DFT results

formula; space group; case; theory; remark; result
MgMoO4; Cmcm; V_Mg^{0}, 36-site supercell; DD-r2SCANH; -; "calculated HOMO-LUMO energy gap ΔE_HL 3.826 eV; total magnetic moment per cell 2 μ_B; maximum local spin moment 0.661 μ_B"
Lu2TaNbO8; P2; V_Lu^{0} (site 2 of 2), 24-site supercell; DD-RSH-CAM; -; "calculated HOMO-LUMO energy gap ΔE_HL 3.198 eV; total magnetic moment per cell 3 μ_B; maximum local spin moment 0.696 μ_B"
Cd2Hg3Se2Te3; Cm; V_Te^{0} (next to 4 Cd), 30-site supercell; r2SCAN; -; calculated HOMO-LUMO energy gap ΔE_HL 0.068 eV
Cd5HgSe3Te3; P3m1; S substituting for Se (site 1 of 3), 1 in 9; MS-PBEl; -; calculated HOMO-LUMO energy gap ΔE_HL 0.041 eV
orthorhombic Cd2SnO4; -; Si_O (5-fold site), 1 out of 16; PBEsol+D3; doubtful: the moment doesn't fit the electron count, so bands are partly filled on this k-mesh; calculated HOMO-LUMO energy gap ΔE_HL 0.000 eV
Sb2Se; P-3m1; Ge_Sb (site 3 of 3), 1 out of 24; HSE06+D3(BJ); -; calculated HOMO-LUMO energy gap ΔE_HL 0.000 eV
CdHgSSe; Cm; Br_S (site 1 of 4), 1 out of 8; PBEsol; -; calculated HOMO-LUMO energy gap ΔE_HL 0.000 eV
In2Al2AsSb3; P3m1; V_Al^{0} (next to 1 As and 3 Sb), 32-site supercell; PBEsol0; -; calculated HOMO-LUMO energy gap ΔE_HL 0.000 eV
Rb3OI; Pm-3m; Te_I, 1 out of 7; DD-r2SCANH; -; "calculated HOMO-LUMO energy gap ΔE_HL 1.906 eV; total magnetic moment per cell 1 μ_B; maximum local spin moment 0.911 μ_B"
MgPbSnSe3; P3m1; Pb_Se^{0} (next to 3 Mg and 3 Sn), 54-site supercell; r2SCAN; doubtful: the moment doesn't fit the electron count, so bands are partly filled on this k-mesh; calculated HOMO-LUMO energy gap ΔE_HL 0.000 eV
β-Al2TiO5; Cmcm; Cr substituting for Al, 25% Cr; LDA; -; calculated HOMO-LUMO energy gap ΔE_HL 0.711 eV
In3Ga5Sb8; P3m1; -; GAM; -; calculated HOMO-LUMO energy gap ΔE_HL 0.000 eV